Calculated properties

beta-quartz silicon(IV) oxide, (11-20) surface by r²SCAN => surface energy 0.97 J/m² [measured: SiO2 (quartz, P3121): surface energy 0.76 J/m² (single crystal, (11-20) face, 298 K, double cantilever cleavage)]
langasite-type barium niobium gallium silicate by r²SCAN => bulk modulus 99 GPa
tetragonal Cd3SiO5 (cadmium oxyorthosilicate) [No. 129], sodium dopant on a cadmium site by r2SCAN, against HSE06's band edges => defect's acceptor level, above the valence-band top 0.86 eV, defect's deepest level, from the nearer band edge 0.86 eV
rhombohedral Sr3MgCdSb2Te2 [No. 160], neutral tellurium vacancy, Te-rich by r2SCAN+rVV10 => defect formation energy 4.67 eV
trigonal Bi8Se [No. 164], (01-11) surface by r2SCAN+D4 => work function 4.20 eV
TiO2 [C2/m], (110) surface by the study of adsorption in HSE06 (starting from r2SCAN's structures) => adsorption energy of H2O by HSE06 -0.71 eV, adsorption energy of NH3 by HSE06 -1.01 eV, adsorption energy of H2O less that of NH3 by HSE06 0.30 eV
Mo3Ir [Pm-3n], (221) surface by r²SCAN => work function 4.33 eV
La3AgSb2Te2 [Cc] by r2SCAN+rVV10 => density 7.07 g/cm³, energy above competing phases 52 meV/atom, cohesive energy 4.70 eV/atom
rhombohedral PbMg2SnO6 [No. 146] by HSE => theoretical band gap 3.24 eV
hexagonal SnNbS2 [No. 194] by r2SCAN+rVV10 => bulk modulus 82 GPa
tetragonal KAl2PSe2 [No. 115] by HSE => theoretical band gap 2.55 eV
AgB3O5 [P-62c] by r²SCAN => volume 12.9 Å³ per atom